DFT results

compound & case & functional & remark & result \\
\hline
cubic BN (F-43m) with Si on 6.25% of the N sites (5.3×10²¹ cm⁻³) & periodic array of neutral dopants, at the undoped r2SCAN lattice, site symmetry -43m, no spin-orbit coupling & HSE06 on r2SCAN geometries & not checked against measurements; another form is close in energy, and other methods may prefer it; its carriers are neither clearly free nor bound; the valence band edge is ill-defined & calculated mean energy of the lowest minority-spin impurity band in the gap (above the valence band edge) 1.95 eV; calculated bottom of the lowest minority-spin impurity band in the gap (above the valence band edge) 1.63 eV; calculated top of the lowest minority-spin impurity band in the gap (above the valence band edge) 2.67 eV; filling of the lowest minority-spin impurity band in the gap 89 %; share on Si of the lowest minority-spin impurity band in the gap 28 %; share on Si's neighbors of the lowest minority-spin impurity band in the gap 35 % \\
Zn2SnO4 (P4122) doped with 3.1×10^21 cm^-3 Ta on Zn sites (12.5% substitution) & periodic array of neutral dopants, site beside 6 O, at the undoped r2SCAN lattice, site symmetry 1, no spin-orbit coupling & HSE06 on r2SCAN geometries & not checked against measurements & calculated mean energy of the lowest minority-spin impurity band in the gap (above the valence band edge) 0.21 eV; calculated bottom of the lowest minority-spin impurity band in the gap (above the valence band edge) 0.08 eV; calculated top of the lowest minority-spin impurity band in the gap (above the valence band edge) 0.30 eV; filling of the lowest minority-spin impurity band in the gap 100 %; share on Ta of the lowest minority-spin impurity band in the gap 1 %; share on Ta's neighbors of the lowest minority-spin impurity band in the gap 15 % \\
Ge-doped AlP (F-43m, 3.8×10²⁰ cm⁻³, 1.56% of P sites substituted) & periodic array of neutral dopants, at the undoped r2SCAN lattice, site symmetry 3m, no spin-orbit coupling & DFT-r2SCAN & not checked against measurements; another form is close in energy, and other methods may prefer it; the valence band edge is ill-defined & calculated mean energy of the lowest minority-spin impurity band in the gap (above the valence band edge) 0.20 eV; calculated bottom of the lowest minority-spin impurity band in the gap (above the valence band edge) 0.10 eV; calculated top of the lowest minority-spin impurity band in the gap (above the valence band edge) 0.28 eV; filling of the lowest minority-spin impurity band in the gap 100 %; share on Ge of the lowest minority-spin impurity band in the gap 26 %; share on Ge's neighbors of the lowest minority-spin impurity band in the gap 13 % \\
cubic BN (F-43m) with Cd on 3.12% of the B sites (2.7×10²¹ cm⁻³) & periodic array of neutral dopants, at the undoped r2SCAN lattice, no spin-orbit coupling & TASK on r2SCAN geometries & not checked against measurements; the valence band edge is ill-defined & calculated mean energy of the lowest minority-spin impurity band in the gap (above the valence band edge) 0.27 eV; calculated bottom of the lowest minority-spin impurity band in the gap (above the valence band edge) 0.06 eV; calculated top of the lowest minority-spin impurity band in the gap (above the valence band edge) 0.88 eV; filling of the lowest minority-spin impurity band in the gap 98 %; share on Cd of the lowest minority-spin impurity band in the gap 24 %; share on Cd's neighbors of the lowest minority-spin impurity band in the gap 46 % \\